{"formula": "WC-type ZrSe", "sg": "P-6m2", "xc": "PET-OMAD-S (machine-learned potential)", "elastic stiffness coefficient c44 [GPa]": 117.1, "Voigt-Reuss-Hill Poisson ratio ν_VRH": 0.234, "longitudinal sound velocity vl (polycrystalline) [km s⁻¹]": 5.548, "speed of sound (shear waves, polycrystal) [km s⁻¹]": 3.270, "θD from the mean sound velocity [K]": 401.3}
{"formula": "In₄GaP₂Sb₃", "sg": "P1", "case": "substitutional zinc impurity at the indium site (site 1 of 4), site fraction 1/16", "xc": "vdW-DF-C09", "remark": "doubtful: it includes the strain energy of another functional's geometry", "substitutional energy [eV]": 0.23}
{"formula": "MnAsSe", "case": "(001)-oriented film, approximately 8 Å thick, indexed in the unit cell of the ordered structure", "xc": "GGA-PBEsol", "length of lattice vector a [Å]": 5.952, "lattice parameter b [Å]": 5.997, "avg. NN distance rNN [Å]": 2.298, "separation of the outermost nuclei along the surface normal [Å]": 6.462}
{"formula": "Ti₄Pt₅Zn", "sg": "P4/mmm", "xc": "vdW-DF2", "density of states within about 0.2 eV of the Fermi energy [states/eV per atom]": 0.921}